* Σ5(100) twist boundary in copper with segregated boron: DFT (PBE) work of separation 2.70 J/m2, average segregation energy -1.63 eV per solute, E_seg of the least bound solute -1.63 eV, expansion normal to the grain boundary 0.373 Å
* MoC/HfO2 (1.8 nm)/SiO2 (0.4 nm) stack with 1 Sc in the cap plane, 3 N in the O plane and 2 Re in the contact plane: DFT (PBE) work of separation 6.39 J/m2
* Y3Si5/Si (La first, Ga fraction 2/3 in plane 1, doping 2.5 × 10²⁰ cm⁻³): our DFT code (LDA) work of separation 2.60 J/m2, Fermi level depth in the slab's bands 0.00 eV, log10 of the n-type specific contact resistivity -9.12 Ω cm², log₁₀(p-type contact resistivity ρ_c) -8.82 Ω cm²
* WC on 2.6 nm HfO2 and 0.7 nm SiO2, contact plane with 2 Re: PBEsol rigid separation work of separation 2.83 J/m2
* Ru Σ7(21-30) with B: VASP (PBEsol) work of separation 5.92 J/m2, embrittling potency -0.347 eV per solute, E_seg of the least bound solute -2.52 eV, expansion normal to the grain boundary 0.358 Å
* HfN-gated stack (high-k: 2.2 nm HfO2, IL: 0.7 nm SiO2) with the O plane co-doped with 2 C and 1 N: DFT (PBEsol) work of separation 8.81 J/m2
* TiN/HfO2 (2.8 nm)/SiO2 (0.4 nm) stack with 1 Sc in the cap plane, 3 N in the O plane and 4 Re in the contact plane: PBEsol rigid separation work of separation 7.40 J/m2
* Σ5(310) Mo bicrystal with B at the boundary: our DFT code (PBE) work of separation 4.94 J/m2, average segregation energy -3.38 eV per solute, embrittling potency -0.717 eV per solute, E_seg of the least bound solute -3.38 eV
* CoSi2 on Si, type A, Ir first, doped to 3 × 10²⁰ cm⁻³: DFT (PBE) work of separation 2.33 J/m2
* high-k/metal gate stack (TiC, 2.2 nm HfO2, 0.4 nm SiO2 IL) with 1 Al at the cap plane, 3 atom(s) missing from the O plane, 4 missing from the contact plane and 1 N + 2 O present in the second plane: PBEsol rigid separation work of separation 9.52 J/m2
* TaC on 2.5 nm HfO2 and 0.5 nm SiO2, oxygen plane with 3 N, contact plane with 4 Mo: DFT (PBE) work of separation 5.95 J/m2
* NiSi2 on Si, type B, doped to 2.5 × 10²⁰ cm⁻³: our DFT code (PBE) work of separation 2.28 J/m2, Fermi level depth in the slab's bands 0.00 eV, log₁₀(p-type contact resistivity ρ_c) -8.98 Ω cm²